Computed values

PBEsol gives a single Ir adatom at a B step (with a triangular microfacet) of Cu(111) (remark: the adatom is metastable, as it's lower once it enters or rearranges the surface) an adatom energy at the step bottom relative to the terrace of -1.275 eV.